Calculated properties

At the PBEsol ΔSCF on r2SCAN+rVV10 geometries level, a surface Al atom (bonded to H and 3 O; level with the adsorbate-free surface's top heavy atom) beside reacted SiH4 (split into SiH3 (on O) and H (on Al)) on pristine am-Al2O3 surface (surface coverage 0.90 nm⁻²) (remark: its lab check passed, but had no case like this; one small patch, and a learned potential made the glass; other products may be lower) shows an EB(Al 2p3/2) − EB(substrate Al 2p3/2) of -0.62 eV.